Simulation summary

## TiSn2S4Se2 (Cm)
PET-MAD-S 1.6+D3(BJ) (machine-learned potential) results
shear modulus (Hill average): 20.21 GPa
Young's modulus (Hill average): 50.78 GPa
Poisson's ratio (Hill average): 0.256

## Mo2Sn3SSe9 (P3m1)
DFT-HSE06 results
computed band gap: 0.0 eV

## AlGa4CuTe8 (P-42m)
rVV10 results
remark: doubtful: the gap is so narrow that the bands may be inverted
hole mass (harmonic mean over directions): 0.718 m_e

## Al5PtCo4 (P4/mmm)
SevenNet-l3i5 (machine-learned potential) results
shear modulus (Hill average): 65.55 GPa
Young's modulus (Hill average): 175.8 GPa
elastic constant C11: 238.6 GPa
elastic constant C12: 153.2 GPa
elastic constant C13: 159.4 GPa
elastic constant C33: 236.3 GPa